First-principles data

crystal & space group & system & method & work function φ [eV] \\
\hline
MgLaRhSi2 & I-4m2 & (100) surface, 6.2 Å film & PBEsol & 3.75 \\
RhCo₄ & No. 166 & (101̄1) surface, 8.8 Å thick & PBEsol & 4.71 \\
CaYPt₄In₂ & No. 187 & (112̄0) surface, 9.1 Å thick & r²SCAN & 3.91 \\
TaCo₂Al₅ & No. 139 & (100) surface, 7.8 Å thick & HSE03 & 4.61 \\